Relaxed structures from a DFT study of Al on In's site at the In core of the 90° Shockley partial in InP (F-43m)

They can include metastable forms and reference structures, such as a clean host or a free molecule. Learned potentials proposed many of the starting structures, and made any amorphous part.

The defect in the dipole's cell (AlIn287P288, charge -2), relaxed in r2SCAN:
576
Lattice="20.4103 -20.5032 0.021 22.9027 20.5032 -0.0398 0 0 16.707" pbc="T T T"
P 21.23 -17.518 0.035
In 23.623 -16.657 0.029
P 16.28 -14.092 0.031
P 23.514 -14.097 0.015
In 18.696 -13.238 0.025
P 11.417 -10.669 0.036
P 18.673 -10.672 0.014
In 13.841 -9.799 0.013
In 21.087 -9.821 0.007
P 21.133 -7.259 0.001
In 30.691 -6.461 0.001
In 8.953 -6.361 0.027
In 16.33 -6.388 0.001
P 37.667 -3.892 0.021
P 8.857 -3.805 0.028
In 3.968 -2.98 0.028
P 39.738 -0.441 -0.008
In 8.193 0.408 0.049
P 36.881 2.933 0.023
P 7.971 2.986 -0.006
In 39.287 3.843 0.007
In 17.342 3.911 0.008
P 24.601 6.423 -0.014
P 31.888 6.355 0.031
P 17.442 6.451 -0.006
In 12.675 7.212 -0.011
In 34.314 7.243 0.013
In 19.831 7.296 -0.012
In 27.026 7.264 -0.008
P 12.66 9.757 -0.015
P 19.836 9.844 -0.003
P 27.055 9.827 -0.005
In 15.041 10.638 0.017
In 22.234 10.698 -0.008
In 29.476 10.684 0.01
P 29.443 13.249 -0.005
P 22.182 13.251 -0.005
In 17.376 14.068 0.001
In 24.586 14.105 -0.009
P 24.462 16.659 -0.013
In 19.62 17.51 -0.005
P 3.566 -0.44 0.096
In 1.147 0.431 0.05
P 14.94 3.172 0.098
In 31.892 3.767 0.079
P 14.999 13.181 0.063
In 33.12 -3.059 0.193
In 14.55 0.626 0.209
P 33.812 -0.647 0.716
In 12.071 0.631 1.474
P 12.754 -3.713 1.938
P 35.975 -0.524 1.941
In 12.671 -6.293 2.04
P 29.979 -0.503 1.96
P 22.944 -0.424 2.043
In 25.392 0.444 1.964
P 25.71 2.993 2.044
P 11.584 3.12 2.013
In 28.175 3.813 2.047
In 6.768 3.898 2.044
Al 13.801 3.942 2.04
In 9.071 7.281 2.029
P 17.627 -17.51 2.128
In 20.032 -16.651 2.123
P 19.914 -14.092 2.11
P 27.088 -14.059 2.071
In 15.025 -13.273 2.12
In 22.318 -13.242 2.102
P 15.034 -10.686 2.108
P 22.283 -10.683 2.093
P 29.453 -10.682 2.069
In 31.868 -9.904 2.076
In 10.216 -9.763 2.127
In 17.459 -9.821 2.105
In 24.683 -9.822 2.087
P 31.852 -7.371 2.071
P 17.512 -7.251 2.104
P 24.713 -7.268 2.079
P 10.231 -7.174 2.114
In 19.94 -6.401 2.091
In 27.115 -6.425 2.071
P 27.209 -3.869 2.054
P 5.227 -3.818 2.126
P 20.094 -3.84 2.09
In 22.52 -2.964 2.065
In 29.609 -3.045 2.052
In 36.505 -3.014 2.12
In 15.278 -2.916 2.062
P 15.911 -0.431 2.115
In 18.282 0.433 2.101
In 40.859 0.437 2.097
P 4.406 2.979 2.091
P 18.507 2.989 2.075
In 35.563 3.686 2.116
In 20.898 3.864 2.073
P 13.848 6.32 2.076
P 35.509 6.304 2.09
P 21.004 6.421 2.077
P 28.247 6.386 2.071
In 16.221 7.239 2.081
In 30.685 7.234 2.124
In 23.408 7.284 2.077
P 16.231 9.787 2.098
P 23.436 9.842 2.082
P 30.707 9.82 2.098
In 18.618 10.668 2.087
In 25.848 10.698 2.084
P 18.57 13.22 2.092
P 25.812 13.259 2.083
In 20.958 14.091 2.083
In 28.228 14.126 2.088
P 20.831 16.642 2.079
In 23.217 17.511 2.071
P 22.863 20.059 2.077
In 34.226 -6.501 2.193
In 7.647 -2.915 2.156
In 4.802 0.433 2.16
P 33.037 2.861 2.215
P 34.163 -3.973 2.314
P 7.253 -0.376 2.269
In 32.328 0.368 2.498
P 12.318 -0.405 3.854
In 28.813 0.422 4.01
P 14.859 3.039 3.997
P 30.639 -4.081 4.12
In 26.081 -2.986 4.14
In 11.643 -2.873 4.093
P 26.424 -0.44 4.113
In 37.201 0.398 4.056
P 7.917 3.105 4.138
In 17.276 3.845 4.13
In 10.314 3.938 4.093
In 24.509 3.857 4.14
P 10.264 6.478 4.117
In 12.673 7.252 4.137
P 12.654 9.793 4.149
P 21.234 -17.517 4.209
In 23.632 -16.661 4.201
P 16.282 -14.098 4.203
P 23.509 -14.105 4.19
In 25.904 -13.252 4.176
In 18.697 -13.243 4.196
P 11.42 -10.68 4.207
P 18.675 -10.68 4.188
P 25.854 -10.7 4.173
In 28.253 -9.874 4.161
In 13.832 -9.768 4.186
In 21.088 -9.828 4.181
P 21.134 -7.268 4.175
P 28.246 -7.335 4.159
P 13.859 -7.179 4.161
In 30.663 -6.599 4.161
In 16.307 -6.358 4.188
In 23.539 -6.401 4.165
In 9.031 -6.236 4.206
P 37.69 -3.875 4.207
P 16.429 -3.793 4.191
P 23.674 -3.845 4.155
P 9.069 -3.629 4.212
In 3.936 -2.989 4.203
In 18.897 -2.96 4.173
P 3.548 -0.445 4.196
P 19.361 -0.429 4.228
P 39.683 -0.434 4.169
In 1.139 0.431 4.188
In 21.79 0.442 4.161
In 14.706 0.45 4.165
P 29.358 2.942 4.161
P 22.085 2.994 4.153
P 36.872 2.962 4.196
In 39.289 3.838 4.171
P 31.881 6.344 4.231
P 17.408 6.399 4.169
P 24.618 6.42 4.156
In 34.315 7.228 4.178
In 19.801 7.265 4.164
In 27.042 7.276 4.157
P 19.82 9.819 4.172
P 27.082 9.848 4.165
In 15.05 10.625 4.191
In 22.218 10.686 4.169
In 29.505 10.73 4.178
P 15.022 13.159 4.232
P 22.168 13.24 4.172
P 29.51 13.313 4.169
In 17.383 14.081 4.184
In 24.57 14.096 4.168
P 24.437 16.65 4.164
In 19.64 17.529 4.169
In 31.867 3.754 4.298
In 32.937 -3.126 4.399
In 8.371 0.583 4.396
P 32.242 -0.635 4.984
In 10.852 0.59 5.665
P 30.185 -0.653 5.883
In 27.108 -6.451 6.249
P 27.183 -3.899 6.234
In 29.586 -3.143 6.195
In 22.521 -2.973 6.247
P 36.15 -0.457 6.203
In 40.874 0.438 6.246
In 25.343 0.461 6.228
P 11.442 3.038 6.178
P 18.457 2.99 6.226
P 25.689 3.005 6.239
In 20.872 3.848 6.228
In 13.828 3.866 6.181
In 28.138 3.851 6.225
P 13.842 6.418 6.231
P 20.997 6.409 6.248
In 9.073 7.274 6.217
In 23.404 7.269 6.242
P 17.615 -17.51 6.305
In 20.024 -16.657 6.298
P 19.907 -14.096 6.289
P 27.09 -14.07 6.275
In 15.069 -13.227 6.29
In 22.313 -13.248 6.28
P 15.051 -10.654 6.271
P 22.277 -10.688 6.273
P 29.454 -10.685 6.251
In 31.866 -9.894 6.262
In 10.22 -9.769 6.294
In 17.475 -9.811 6.275
In 24.676 -9.828 6.258
P 31.849 -7.356 6.27
P 24.702 -7.275 6.256
P 10.232 -7.179 6.29
P 17.525 -7.248 6.263
In 34.236 -6.511 6.334
In 19.949 -6.4 6.262
In 12.669 -6.293 6.272
P 5.204 -3.846 6.279
P 20.098 -3.844 6.252
P 12.74 -3.706 6.274
In 36.491 -2.999 6.284
In 7.613 -2.921 6.277
In 15.241 -2.886 6.292
P 6.999 -0.433 6.327
P 22.938 -0.434 6.25
In 4.632 0.426 6.316
In 18.113 0.444 6.295
P 4.402 2.986 6.271
In 35.649 3.83 6.299
In 6.781 3.883 6.254
P 28.237 6.414 6.254
P 35.556 6.402 6.274
In 16.234 7.259 6.259
In 30.674 7.258 6.299
P 16.241 9.806 6.281
P 23.431 9.829 6.253
P 30.703 9.837 6.273
In 18.629 10.676 6.262
In 25.844 10.681 6.253
P 18.58 13.225 6.269
P 25.801 13.241 6.252
In 20.965 14.102 6.262
In 28.215 14.104 6.25
P 20.837 16.654 6.261
In 23.223 17.524 6.257
P 22.9 20.076 6.255
P 34.177 -3.979 6.42
P 15.645 -0.343 6.392
P 33.22 2.937 6.387
In 33.778 0.428 6.731
P 10.58 -0.435 8.038
In 29.139 0.421 8.125
P 26.633 -0.432 8.228
In 25.899 -13.208 8.349
P 25.871 -10.66 8.347
In 28.276 -9.832 8.337
P 28.289 -7.284 8.339
P 13.891 -7.224 8.337
In 30.693 -6.465 8.35
In 23.544 -6.397 8.347
P 30.739 -3.916 8.321
P 16.474 -3.823 8.34
P 23.689 -3.836 8.336
In 18.921 -2.976 8.344
In 26.1 -2.959 8.318
In 11.269 -2.903 8.269
P 19.352 -0.441 8.334
P 39.738 -0.438 8.346
In 21.757 0.45 8.317
In 37.306 0.368 8.318
P 7.943 2.982 8.332
P 22.057 2.999 8.325
P 29.4 2.968 8.285
P 14.998 3.117 8.311
In 10.303 3.895 8.277
In 17.374 3.91 8.336
In 24.483 3.866 8.323
P 10.261 6.441 8.299
P 24.599 6.423 8.339
P 17.444 6.452 8.347
In 12.662 7.251 8.318
In 19.833 7.297 8.34
In 27.024 7.263 8.346
P 12.654 9.789 8.325
P 27.053 9.826 8.348
In 22.237 10.699 8.344
P 29.44 13.246 8.348
P 22.183 13.253 8.348
In 24.587 14.106 8.344
P 24.463 16.66 8.341
In 19.621 17.512 8.348
P 21.234 -17.516 8.386
In 23.628 -16.657 8.377
P 16.28 -14.091 8.385
P 23.516 -14.098 8.367
In 18.697 -13.237 8.379
P 11.417 -10.669 8.39
P 18.673 -10.671 8.37
In 13.841 -9.798 8.366
In 21.088 -9.821 8.362
P 21.133 -7.259 8.356
In 8.95 -6.367 8.381
In 16.328 -6.381 8.352
P 37.667 -3.888 8.374
P 8.852 -3.811 8.381
In 3.969 -2.98 8.38
P 3.567 -0.439 8.45
In 1.148 0.432 8.403
In 8.192 0.407 8.399
P 36.882 2.934 8.377
In 31.891 3.767 8.434
In 39.288 3.844 8.362
P 31.887 6.355 8.385
In 34.314 7.244 8.367
P 19.838 9.846 8.35
In 15.043 10.646 8.368
In 29.474 10.682 8.363
P 15 13.188 8.415
In 17.377 14.072 8.354
In 33.12 -3.06 8.545
In 14.543 0.606 8.541
P 33.812 -0.648 9.068
In 12.06 0.597 9.823
P 12.751 -3.715 10.29
P 29.981 -0.506 10.313
P 35.975 -0.522 10.295
In 25.388 0.444 10.317
P 27.09 -14.06 10.424
P 22.286 -10.684 10.446
P 29.454 -10.682 10.423
In 31.867 -9.897 10.43
In 24.686 -9.824 10.44
P 31.852 -7.366 10.425
P 24.715 -7.269 10.433
In 19.938 -6.397 10.444
In 27.118 -6.426 10.424
In 12.67 -6.294 10.394
P 27.211 -3.871 10.407
P 20.09 -3.835 10.444
In 22.517 -2.961 10.419
In 29.612 -3.05 10.406
In 15.275 -2.917 10.414
P 22.939 -0.421 10.396
P 4.403 2.979 10.444
P 11.433 3.04 10.37
P 18.501 2.992 10.427
P 25.703 2.994 10.398
In 28.17 3.812 10.401
In 6.765 3.897 10.395
In 13.793 3.945 10.396
In 20.895 3.865 10.426
P 35.51 6.304 10.444
P 21.004 6.422 10.431
P 28.246 6.386 10.425
P 13.848 6.477 10.427
In 9.073 7.282 10.382
In 16.249 7.276 10.435
In 23.407 7.285 10.431
P 23.436 9.843 10.436
In 18.632 10.686 10.44
In 25.848 10.699 10.437
P 18.577 13.234 10.446
P 25.813 13.26 10.437
In 20.965 14.098 10.437
In 28.228 14.127 10.442
P 20.835 16.649 10.433
In 23.221 17.515 10.425
P 22.866 20.062 10.431
P 17.631 -17.508 10.481
In 20.037 -16.651 10.476
P 19.916 -14.092 10.463
In 15.026 -13.272 10.474
In 22.321 -13.243 10.455
P 15.034 -10.684 10.461
In 10.216 -9.764 10.481
In 17.458 -9.816 10.458
P 10.23 -7.175 10.468
P 17.509 -7.245 10.457
In 34.227 -6.498 10.546
P 5.228 -3.816 10.48
In 36.505 -3.012 10.474
In 7.649 -2.914 10.509
P 15.902 -0.429 10.466
In 4.805 0.433 10.513
In 18.275 0.435 10.453
In 40.861 0.439 10.45
In 35.564 3.687 10.469
In 30.683 7.233 10.478
P 16.246 9.818 10.452
P 30.706 9.819 10.451
P 7.257 -0.374 10.623
P 33.038 2.861 10.569
P 34.164 -3.971 10.668
In 32.329 0.367 10.851
P 12.324 -0.415 12.216
In 28.814 0.42 12.361
In 37.203 0.399 12.41
P 23.512 -14.105 12.544
In 25.906 -13.253 12.532
In 18.698 -13.242 12.549
P 18.676 -10.678 12.54
P 25.857 -10.701 12.527
In 28.256 -9.874 12.516
In 13.832 -9.766 12.54
In 21.089 -9.827 12.533
P 21.134 -7.268 12.526
P 28.248 -7.335 12.514
P 13.857 -7.177 12.516
In 30.666 -6.602 12.52
In 16.305 -6.353 12.544
In 23.54 -6.401 12.517
P 30.641 -4.083 12.476
P 16.423 -3.785 12.55
P 23.674 -3.845 12.506
In 18.893 -2.956 12.527
In 26.081 -2.986 12.492
In 11.644 -2.879 12.451
P 26.424 -0.44 12.465
P 39.684 -0.432 12.522
In 1.142 0.433 12.542
In 14.718 0.413 12.546
In 21.786 0.445 12.515
P 29.356 2.941 12.513
P 14.92 2.984 12.49
P 22.074 2.997 12.513
P 36.874 2.962 12.549
P 7.887 3.105 12.507
In 17.308 3.842 12.51
In 39.291 3.839 12.524
In 10.277 3.94 12.471
In 24.501 3.856 12.495
P 17.41 6.399 12.523
P 24.617 6.42 12.51
P 10.264 6.48 12.472
In 34.314 7.228 12.532
In 12.662 7.288 12.517
In 19.803 7.266 12.519
In 27.04 7.276 12.511
P 12.648 9.823 12.516
P 19.823 9.822 12.526
P 27.081 9.847 12.519
In 15.053 10.633 12.547
In 22.221 10.687 12.524
In 29.504 10.73 12.532
P 22.17 13.242 12.526
P 29.51 13.313 12.523
In 17.385 14.086 12.539
In 24.572 14.098 12.522
P 24.439 16.651 12.518
In 19.642 17.531 12.523
P 21.239 -17.516 12.565
In 23.638 -16.661 12.56
P 16.283 -14.098 12.556
P 11.42 -10.68 12.561
In 9.03 -6.237 12.56
P 37.691 -3.871 12.561
P 9.068 -3.63 12.567
In 3.938 -2.988 12.557
P 3.552 -0.443 12.55
P 19.355 -0.424 12.581
P 31.881 6.344 12.585
P 15.024 13.166 12.587
In 31.866 3.753 12.651
In 32.938 -3.126 12.753
In 8.373 0.588 12.751
P 32.243 -0.636 13.337
In 10.855 0.592 14.02
P 30.186 -0.652 14.236
In 29.586 -3.142 14.548
P 11.444 3.04 14.535
P 19.907 -14.096 14.641
P 27.09 -14.068 14.634
In 15.069 -13.227 14.643
In 22.313 -13.248 14.633
P 15.051 -10.654 14.624
P 22.277 -10.688 14.625
P 29.454 -10.684 14.608
In 31.866 -9.894 14.639
In 10.219 -9.769 14.648
In 17.475 -9.811 14.627
In 24.677 -9.828 14.61
P 31.849 -7.356 14.634
P 24.702 -7.275 14.608
P 10.232 -7.178 14.644
P 17.524 -7.248 14.615
In 27.108 -6.45 14.603
In 19.949 -6.4 14.614
In 12.669 -6.292 14.629
P 27.183 -3.898 14.587
P 5.205 -3.845 14.634
P 20.098 -3.844 14.603
P 12.739 -3.705 14.635
In 22.521 -2.973 14.599
In 36.492 -2.999 14.639
In 7.614 -2.92 14.633
P 36.15 -0.457 14.556
P 22.938 -0.434 14.601
In 40.875 0.438 14.6
In 25.344 0.461 14.58
P 4.403 2.986 14.635
P 18.457 2.991 14.619
P 25.689 3.005 14.591
In 20.871 3.849 14.601
In 6.781 3.885 14.632
In 13.831 3.862 14.613
In 28.138 3.851 14.577
P 13.844 6.415 14.588
P 20.997 6.409 14.604
P 28.237 6.414 14.607
P 35.556 6.401 14.627
In 9.073 7.276 14.573
In 16.234 7.259 14.614
In 23.404 7.269 14.597
P 16.241 9.805 14.635
P 23.432 9.829 14.608
P 30.703 9.837 14.626
In 18.629 10.675 14.615
In 25.845 10.682 14.607
P 18.58 13.224 14.622
P 25.802 13.242 14.607
In 20.965 14.102 14.616
In 28.216 14.105 14.605
P 20.838 16.654 14.614
In 23.224 17.524 14.61
P 22.901 20.076 14.607
P 17.615 -17.51 14.659
In 20.024 -16.657 14.652
In 34.236 -6.511 14.691
In 15.241 -2.89 14.664
P 7.003 -0.43 14.683
In 4.634 0.426 14.673
In 18.119 0.443 14.657
P 33.22 2.937 14.74
In 35.649 3.829 14.652
In 30.674 7.258 14.652
P 34.177 -3.979 14.775
P 15.655 -0.348 14.779
In 33.778 0.427 15.086
P 10.588 -0.415 16.406
In 29.139 0.422 16.477
In 11.273 -2.887 16.63
P 26.633 -0.432 16.581
P 29.401 2.969 16.637
In 25.896 -13.204 16.705
P 25.868 -10.657 16.702
In 28.273 -9.831 16.693
P 28.287 -7.283 16.694
P 13.892 -7.225 16.692
In 23.544 -6.397 16.699
P 30.738 -3.912 16.677
P 16.48 -3.832 16.701
P 23.689 -3.836 16.688
In 18.925 -2.98 16.699
In 26.1 -2.959 16.67
P 19.361 -0.447 16.691
In 21.763 0.447 16.672
In 37.306 0.368 16.672
P 22.068 2.996 16.685
In 10.335 3.898 16.65
In 24.49 3.867 16.678
P 10.261 6.442 16.655
